Simulation summary

| Crystal | Space group | System | Theory | Result |
|---|---|---|---|---|
| La3 O2 S1 | #164 | on the lattice of La3N2S | r2SCAN+rVV10+SOC | density of states within about 0.2 eV of the Fermi energy 0.429 states/eV per atom |
| Sc3CdGa2 | P4/mmm | - | r2SCAN+D3(BJ) | density of states within about 0.2 eV of the Fermi energy 0.543 states/eV per atom |
| C2 Co4 Cu1 Fe1 Sc2 | #139 | at 8 GPa | DFT (LDA) | density of states within about 0.2 eV of the Fermi energy 0.569 states/eV per atom |
| Fe3Co4Ge | P4/mmm | at 8 GPa | HLE17 | density of states within about 0.2 eV of the Fermi energy 0.525 states/eV per atom; electron spin polarization in an energy window around E_F -49.89 %; highest spin magnetic moment among all atomic sites 2.971 μ_B |